First-principles data

Crystal  Symmetry  Method  Remark  Result
Zn2AuF5 (zinc gold fluoride)  No. 15  r2SCAN0  without LO-TO splitting  highest Γ-point phonon frequency 547 cm⁻¹
Mg2ZnBN3  No. 194  DFT-r2SCAN  -  κL along a at 300 K (BTE, r2SCAN) 38.42 W/m-K; κ_lat,b (300 K, BTE, r2SCAN) 38.42 W/m-K; lattice thermal conductivity κL in the c direction at 300 K from the phonon BTE with the r2SCAN functional 16.59 W/m-K; phonon MFP at 50% of cumulative κL at 300 K from the Boltzmann transport equation with r2SCAN 45.7 nm; direction-averaged phonon thermal conductivity of the isotopically pure crystal at 300 K from the Boltzmann transport equation with r2SCAN 33.91 W/m-K; Γ_4ph/Γ_total of heat-carrying phonons at 300 K (r2SCAN, BTE) 9.0 %